Simulation summary

| Formula | System | Method | Remark | Energy referenced to the polar Pca21 structure [meV per formula unit] |
|---|---|---|---|---|
| La:HfO$_2$ in the non-polar Pbcn phase, with La on 12.5% of cation sites and compensating V_O on 3.12% of O sites | stress-free, one quasi-random Hf28La4O62 cell | HSE06 on r2SCAN+rVV10 geometries | not checked against measurements | 27.7 |
| tetragonal P42/nmc phase of HfO$_2$ in which aluminum replaces 12.5% of the cations, filling consecutive cation planes normal to the polar phase's b axis one at a time, and 3.12% of the oxygen atoms are removed for charge balance | stress-free, Hf28Al4O62 cell | DFT-LDA | the same calculation in r2SCAN+rVV10 missed its lab check | -16.1 |
| O-deficient, Yb-doped monoclinic ZrO$_2$ (P21/c), 12.5% of cation sites holding Yb and 3.12% of O sites empty for charge neutrality | stress-free, one quasi-random Zr28Yb4O62 cell | DFT-LDA | not checked against measurements | -20.9 |
| orthorhombic HfO$_2$ (Pbcn, nonpolar) with cation substitution levels of 6.25% Al and 6.25% Sc and a compensating O-site vacancy fraction of 3.12% | stress-free, one quasi-random Hf28Al2Sc2O62 cell | GGA-PBEsol | not checked against measurements | 45.2 |
| tetragonal (P42/nmc) HfO2 with Lu on 6.25% of the cation sites and Nb on 6.25% of the cation sites | stress-free, one quasi-random Hf28Lu2Nb2O64 cell | r²SCAN | the same calculation in r2SCAN+rVV10 missed its lab check | 57.9 |
| m-phase ZrO$_2$ (P21/c) containing lutetium at 6.25% and niobium at 6.25% of all cations | stress-free, one quasi-random Zr28Lu2Nb2O64 cell | r2SCAN+rVV10 | not checked against measurements | -30.4 |
| tetragonal HfO$_2$:In,Nb (P42/nmc, 12.5% In and 12.5% Nb relative to all cations) | stress-free, one quasi-random Hf24In4Nb4O64 cell | HSE06 on r2SCAN+rVV10 geometries | the same calculation in r2SCAN+rVV10 missed its lab check; the tetragonal cell is distorted, and is tetragonal only on average | 38.9 |
| P21/c-phase ZrO$_2$ with 3.12% of cation sites Y, 3.12% of cation sites Sc and 1.56% of O sites vacant to compensate charge | stress-free, one quasi-random Zr30YScO63 cell | r2SCAN+rVV10 | not checked against measurements | -31.3 |
| Sc:ZrO$_2$, tetragonal P42/nmc, 6.25% cation-site substitution with 1.56% compensating and 1.56% additional uncompensated O-site vacancies | stress-free, one quasi-random Zr30Sc2O62 cell | DFT-LDA | the same calculation in r2SCAN+rVV10 missed its lab check | -11.9 |
| antipolar o-HfO$_2$ (Pbca) containing 12.5 cation% Ce in successively filled adjacent cation layers perpendicular to [010] of the polar phase | stress-free, Hf28Ce4O64 cell | DFT-LDA | not checked against measurements | -10.4 |
| tetragonal (P42/nmc) ZrO2 with Sc on 6.25% of the cation sites and F on 3.12% of the anion sites | stress-free, one quasi-random Zr30Sc2O62F2 cell | GGA-PBEsol | the same calculation in r2SCAN+rVV10 missed its lab check | 31.6 |
| O-deficient, Co-doped monoclinic Hf$_{0.5}$Zr$_{0.5}$O$_2$ (P21/c), 3.12% of cation sites holding Co and 1.56% of O sites empty for charge neutrality | stress-free, one quasi-random Zr16Hf15CoO63 cell | r²SCAN | not checked against measurements | -55.5 |